First-principles data

Experiment gives Ag2Te (P21/c) a formation enthalpy of -37.2 kJ/mol (298 K). When beta-silver telluride in P2<sub>1</sub>/c is calculated with r2SCAN+rVV10, the formation energy per atom is -0.05 eV/atom.
We ran r²SCAN on the (0001) surface of Ti3SnN2 in P63/mmc and found that its surface energy per unit area is 1.47 J m-2.